DFT results

Within DD-PBE0 on HSE06 geometries, Ge on Si's site next to a vacancy of Si in β-Si3N4 (P63/m) (charge -1, spin 1/2, about C1 symmetry, nucleus: N with 2 Si at 1.63 Å, 3.17 Å from the atom with the most spin) is found to have an isotropic ¹⁴N hyperfine coupling a of 6.27 MHz, an axial ¹⁴N hyperfine coupling b (A∥ = a + 2b) of 1.36 MHz, a quadrupole coupling eQVzz/h of ¹⁴N of 0.89 MHz and a net spin on the atom (in its Voronoi cell) of 0.026 electrons.